Calculated properties

Sb2SeTe2, sheet, +2% uniaxial strain along a shortest lattice vector | PBE | electron affinity 4.54 eV
GeSb<sub>2</sub>S<sub>4</sub>, 2D form | rev-vdW-DF2 (remark: doubtful) | electron affinity 6.33 eV
La2GeBr2, sheet, +2.4% biaxial strain in its plane | PBEsol | electron affinity 4.16 eV
MoS<sub>2</sub>, 2D form, biaxial in-plane strain ε = +1.2% | PBEsol | electron affinity 4.38 eV
ordered Cd<sub>0.5</sub>Zn<sub>0.5</sub>Cl<sub>2</sub>, 2D form, biaxial in-plane strain ε = +1.2% | PBE | electron affinity 3.98 eV
PbSn<sub>3</sub>O<sub>4</sub>, 2D form, ε = +2.4% along the shortest lattice translation, zero transverse strain | LDA (remark: doubtful) | electron affinity 2.41 eV
Sn<sub>2</sub>GeMgO<sub>4</sub>, 2D form | r²SCAN (remark: doubtful) | electron affinity 1.98 eV
GeO, 2D form | PBE | electron affinity 3.24 eV